DFT results

crystal; space group; case; functional; computed band gap Eg [eV]
In4AlN4As; R3m; +2.4% uniaxial strain along [0001], other dimensions held; r2SCAN meta-GGA; 0.0